| Crystal | Case | Method | Remark | Result |
|---|---|---|---|---|
| CH2C(C)C(C)CH(a) → CH2CC(a) + CHCC(a) on the ruthenium (10-11) surface | - | optB88-vdW//rev-vdW-DF2 | not checked against measurements | reaction energy relative to isolated adsorbed species, without coadsorbate interactions -0.21 eV |
| single N-for-O substitution in amorphous-phase In2O3 | on a fourfold-coordinated O site with In neighbors at 2.06, 2.08, 2.19 and 2.24 Å in the defect-free host | HSE06 (relaxed in HSE06) | a learned potential made the glass; not checked against measurements, and a related check on crystals missed; one site in one model | donor ionization energy (+1/0) 0.40 eV; acceptor level (0/−1) below Ec 0.77 eV; transition level (+1/−1) above Ev 1.55 eV; donor level (+1/0) above Ev 1.74 eV; acceptor ionization energy (0/−1) 1.37 eV |